{"formula": "OsCl2F2", "sg": "Cmmm", "xc": "r2SCAN+rVV10 shifted to the HSE06 gap", "refractive index in the long-wavelength limit": 2.09, "electronic part of the relative permittivity (εel)": 4.36, "optical constant n at 589 nm": 2.19, "long-wavelength Δn": 0.391, "optical birefringence at 589 nm": 0.473, "Abbe number Vd": 10}
{"formula": "MnCO3 (manganese(II) carbonate)", "sg": "P2/c", "xc": "r2SCAN+U", "magnetic moment [μB/atom]": 0.0}
{"formula": "MgNi2Si", "sg": "Pnma", "xc": "r²SCAN", "free-carrier plasma energy without interband screening [eV]": 3.60, "minimum principal-axis bare plasma energy ħω_p,min [eV]": 2.89, "ħω of the lowest plasmon [eV]": 18.26, "Q_LSP (−ε′/ε″) at 633 nm": 0.25, "fraction of incident sunlight absorbed by an opaque specimen [%]": 42, "visible light transmission (VLT) through a 10 nm film [%]": 31}
{"formula": "Ca2LaSbO6", "sg": "P21/c", "xc": "r²SCAN", "bulk elastic modulus [GPa]": 131}